Simulation summary

According to r2SCAN meta-GGA, the recoil ejection of WCl from the surface of initially bare W(110), then modified (added Cl: 4.7 per nm²) (kick along the outward normal to the group WCl as a whole with ligands that it shared with its neighbours, which has 10 W-W, 1 W-Cl and 2 Cl-W bonds to the surface and whose W lies 1.83 Å below the highest atom, 0.85 nm² cell at 0 K) has a mean length of its W-W bonds to the surface (before the kick) of 2.93 Å, a d(W–Cl) for the bond to the surface before the kick of 2.62 Å, a mean length of its Cl-W bonds to the surface (before the kick) of 2.53 Å, a W-Cl bond length within the group (before the kick) of 2.61 Å, a summed Bader atomic charges of the moiety before the momentum kick of -0.36 e and a Bader charge on the kicked W atom before the kick of 0.23 e.